## LaAsS (P21/m)
r2SCAN+rVV10 results
minimum site-exchange energy of two unlike atoms: 4.69 eV

## InO4Sb (P4/m, No. 83)
r2SCAN, with faces that a learned potential relaxed and DFT didn't results
formation energy of a 5 nm nanoparticle from MLIP-relaxed slabs (no DFT relaxation): -1.503 eV/atom

## Zn4BeS5 (I-4m2)
DFT-r2SCAN results
magnetic moment: 0.00 μB per atom

## YZrGe2 (Pbcm)
r2SCAN+rVV10 results
formation energy: -0.94 eV/atom

## Mg5SSe3Te (P1, No. 1)
DFT-r2SCAN results
volume: 26.8 Å³/atom

## BaO (I41md, No. 109), (1 0 3)-oriented surface
DFT-r2SCAN results
surface energy γ: 0.70 J m⁻²

## CdGa6Hg2Ir4Pd2Ru (Pmm2, No. 25)
DFT-r2SCAN results
volume: 15.6 Å³/atom

## Au5C4Ta6 (R-3m, No. 166)
DFT-r2SCAN results
formation energy: -0.46 eV/atom